First-principles data

We ran r2SCAN+rVV10 on the reaction [C2H3O2]* + MoO2Cl2 → Cl* + [C2H3O2]MoO2Cl at a full inhibitor layer of acetic acid (bound by AcOH + OH* → C2H3O2* + H2O; 0.7 per nm²) on methylated amorphous SiO2 (a model of SiOCH), with 2.8 Si-CH3 and 1.4 OH per nm² (1.45 nm² cell) (remark: not checked against measurements; an unconfirmed saddle; one patch of a glass that a learned potential made; the slab may have a lower form) and found that its transition-state energy (relative to the separated reactants) is 0.85 eV and its activation barrier (from the adsorbed state) is 1.42 eV. We ran rev-vdW-DF2//r2SCAN+rVV10 on the reaction RuO4 → RuO3* + O* at a full inhibitor layer of (dimethylamino)trimethylsilane (bound by SiMe3(NMe2) → SiC5H14N* + ½ H2; 1.9 per nm²) on pristine Ru(0001) (lateral cell area: 1.57 nm²) (remark: not checked against measurements; from a constrained structure, not a true saddle; the inhibitors move aside, over an unknown barrier) and found that its transition-state energy (relative to the separated reactants) is -3.70 eV and its shift of the transition-state energy by the inhibitor (inhibited less uninhibited surface, each at its best site) is 0.84 eV.